{"compound": "Ag₃Cu₂", "space_group": "P4/mmm, No. 123", "method": "vdW-DF2", "density of states within about 0.4 eV of the Fermi level [states/eV per atom]": 0.282}
{"compound": "MgLaPdSi2", "space_group": "I-4m2", "system": "neutral Mg-on-Pd antisite, 25-atom cell, from the pure elements", "method": "HSE06", "remark": "doubtful: it includes the strain energy of another functional's geometry", "formation energy [eV]": 1.88}